Computed values

Task: estimate the ωB97X-D3(BJ) result for the homogeneous gas-phase protolytic reaction between Ti(OH)Br3 and H2O producing Ti(OH)2Br2 and HBr.
Answer: Ti-O distance (new bond, first product) 1.77 Å, MBO(Ti–O) for the new bond in the first product 1.17, first product's Hirshfeld charge on titanium 0.52 e, interatomic distance R(H-Br) of the newly created bond in the second product 1.42 Å and Mayer bond order between the newly bonded H and Br atoms in the second product 0.99